At the rVV10 level, a film with its surfaces parallel to the (001) planes of CaRhSn2 (about 15 Å thick) (remark: doubtful) shows a near-Fermi-level density of states (DOS, window half-width ≈ 0.2 eV) of 0.454 states/eV per atom.

At the DFT (r2SCAN) level, the (10-10) surface of YSc2Pd4In (space group R-3m) (5.4 Å film) shows a near-Fermi-level density of states (DOS, window half-width ≈ 0.2 eV) of 0.672 states/eV per atom.

According to DFT (r2SCAN), tetragonal Ni5CuAl4 (space group P4/mmm, no. 123) (remark: doubtful) has a near-Fermi-level density of states (DOS, window half-width ≈ 0.2 eV) of 0.480 states/eV per atom.

According to DFT (r2SCAN), the (010) face of orthorhombic Pd4Au3 (space group Immm, no. 71) (9.9 Å film) has a near-Fermi-level density of states (DOS, window half-width ≈ 0.2 eV) of 1.087 states/eV per atom.

According to MGGAC, the (001) face of orthorhombic RuRh5Al6 (space group Immm, no. 71) (18.9 Å film) has a near-Fermi-level density of states (DOS, window half-width ≈ 0.2 eV) of 0.260 states/eV per atom.

At the r²SCAN+D4 level, Ca2Cu2Ga (space group C2/c) shows a near-Fermi-level density of states (DOS, window half-width ≈ 0.2 eV) of 0.542 states/eV per atom.

At the hybrid DFT (HSE06) level, a film with its surfaces parallel to the (001) planes of AlSn4 (about 13 Å thick, with In for the outermost Sn) shows a near-Fermi-level density of states (DOS, window half-width ≈ 0.2 eV) of 0.393 states/eV per atom.

At the r²SCAN+SOC level, the (100) face of orthorhombic HfTi2C (space group Cmmm, no. 65) (9.2 Å film) shows a near-Fermi-level density of states (DOS, window half-width ≈ 0.2 eV) of 0.970 states/eV per atom.

According to TM, the (100) surface of Y3Ir (space group Pnma) (10.7 Å film) has a near-Fermi-level density of states (DOS, window half-width ≈ 0.2 eV) of 1.417 states/eV per atom.

According to DFT (r2SCAN), hexagonal CrMo2CN2 (space group P-6m2, no. 187) has a near-Fermi-level density of states (DOS, window half-width ≈ 0.2 eV) of 0.568 states/eV per atom.

According to DFT-PBEsol, the (100) face of tetragonal TiSiSb (space group P4/nmm, no. 129) (7.2 Å film) has a near-Fermi-level density of states (DOS, window half-width ≈ 0.2 eV) of 0.727 states/eV per atom.

According to r²SCAN+SOC, the (001) face of orthorhombic CaIrInGa2Al (space group Pmma, no. 51) (21.3 Å film) has a near-Fermi-level density of states (DOS, window half-width ≈ 0.2 eV) of 0.365 states/eV per atom.

According to DFT-PBEsol, a 2D sheet of monoclinic Pd3NiSe8 (space group C2/m, no. 12) (2 layers) has a near-Fermi-level density of states (DOS, window half-width ≈ 0.2 eV) of 0.427 states/eV per atom.

According to SOGGA, a 2D sheet of monoclinic FeNb2S6 (space group C2/m, no. 12) (2 layers) has a near-Fermi-level density of states (DOS, window half-width ≈ 0.2 eV) of 0.373 states/eV per atom, a spin polarisation near the Fermi level of -56.18 % and a maximum local spin moment of 2.217 μB.

At the DFT (r2SCAN) level, the (101) face of tetragonal Ca9In4 (space group I4/m, no. 87) (14.7 Å film) shows a near-Fermi-level density of states (DOS, window half-width ≈ 0.2 eV) of 0.678 states/eV per atom.

According to BEEF-vdW, the (10-10) surface of Pt3Cu2 (space group P-3m1) (9.4 Å film) has a near-Fermi-level density of states (DOS, window half-width ≈ 0.2 eV) of 0.913 states/eV per atom.